DFT results

Ru (space group P63/mmc), ordered alloy with Sb on 1 of 16 Ru sites, neutral Ru15Sb cell of symmetry P-6m2, in tension along [0001], other stresses relaxed | RPBE (remark: not checked against measurements; earlier instabilities weren't tested; the pure host has one before its peak) | ideal strength in tension (first peak of the true stress vs. strain curve) 29.6 GPa | critical engineering strain εc at peak tensile stress 11.1 % | change in ideal tensile strength relative to the pure host -25.6 %